| compound | space group | system | functional | remark | surface energy σ [J/m^2] |
|---|---|---|---|---|---|
| Ti5Ru4Pd | P4/mmm | (101) surface, 9.0 Å thick film | r2SCAN meta-GGA | - | 2.74 |
| MgScGa | P63/mmc | (10-10) surface, 8.2 Å thick film | HSE12s | doubtful: it includes the strain energy of another functional's geometry | 1.64 |
| MnRhTe | F-43m | (110) surface, 10.7 Å film | HSEsol | doubtful: it includes the strain energy of another functional's geometry | 1.09 |
| Ti4RhPd | P4/mmm | (101) surface, 11.6 Å thick film | DFT-LDA | doubtful: it includes the strain energy of another functional's geometry | 2.62 |
| Ni3Fe | P4/nmm | (100) surface, 6.1 Å thick film | r2SCAN meta-GGA | - | 2.51 |
| Y3Ag2Al | P-3m1 | (10-10) surface, 17.5 Å film | r2SCAN+SOC | - | 1.16 |
| AuCuNi3Sn2 | Cm | (010) surface, 3.9 Å thick film | r2SCAN meta-GGA | - | 1.13 |
| Co2Cu2Al | I4/mmm | (001) surface, 14.2 Å thick film | PET-OMat-S (machine-learned potential) | - | 1.61 |
| Zr3FeAl3Si2 | P-62m | (10-10) surface, 5.7 Å thick film | r2SCAN meta-GGA | - | 1.65 |
| Nb8Ir | I4/mmm | (110) surface, 20.5 Å film | HSE12s | doubtful: it includes the strain energy of another functional's geometry | 2.66 |
| Sc2CoSi2 | C2/m | (010) surface, 3.9 Å thick film | r2SCAN meta-GGA | - | 2.03 |
| NiBi3 | Pnma | (010) surface, 4.1 Å film | DFT-LDA | doubtful: it includes the strain energy of another functional's geometry | 0.66 |